At the HSE06+BSE level, HfPtSi (space group F-43m) (at 7.5 GPa) shows an index of refraction n at a wavelength of 589 nm accounting for electron-hole attraction of 4.381.
According to HSE06+BSE, KSr2O6I (space group R-3) (+1.5% biaxial strain in the (11-20) plane) has an index of refraction n at a wavelength of 589 nm accounting for electron-hole attraction of 1.879.